Crystal	Functional	Remark	Result
N(CH3)3_ads → CH3N(CH2)CH3_ads + H_ads on aluminum-terminated Al3Ti(110)	harmonic transition-state theory on optB88-vdW//rev-vdW-DF2	the same calculation in rev-vdW-DF2 missed its lab check on barriers; a lower minimum than the products' lies just after the saddle	log10 of the reverse rate coefficient in s⁻¹ per surface site at 300 °C, for unit coverages of the reacting species 1.9
surface reaction cyclo[CH2CH2CH2CH2CH2](ads) → cyclo[CH2CH2CH2CH2CH](ads) + H(ads) on Mo(111)	harmonic transition-state theory on RPBE//rev-vdW-DF2	-	log10 of the reverse rate coefficient in s⁻¹ per surface site at 300 °C, for unit coverages of the reacting species 7.3; log₁₀ of the surface reaction probability per collision from the gas phase at 300 °C -10.5